First-principles data

DFT-PBE gives monoclinic HgZrTa2O8 (Cm) a ρ_calc of 7.850 g/cm3, an avg. NN distance r_NN of 1.987 angstrom, a unit cell dimension a of 15.93 angstrom, a lattice constant b of 3.787 angstrom, a lattice parameter c of 5.492 angstrom and a conventional unit-cell parameter β of 93.61 deg.
rev-vdW-DF2 gives orthorhombic WSeTe (Amm2) a ρ_calc of 9.429 g/cm3 and an avg. NN distance r_NN of 2.644 angstrom.
DFT-PBEsol predicts that rhombohedral YSb5O12 (R-3m) has a ρ_calc of 6.039 g/cm3, an avg. NN distance r_NN of 2.020 angstrom, a unit cell dimension a of 7.287 angstrom, a lattice parameter c of 15.96 angstrom and an avg. NN distance at the Y site (12 neighbors) of 2.606 angstrom.
DFT-r2SCAN predicts that monoclinic ordered Ge1.5Sn1.5N4 (Pm) has a ρ_calc of 5.701 g/cm3, an avg. NN distance r_NN of 1.908 angstrom, a unit cell dimension a of 8.281 angstrom, a lattice constant b of 3.261 angstrom, a lattice parameter c of 8.354 angstrom and a conventional unit-cell parameter β of 117.6 deg.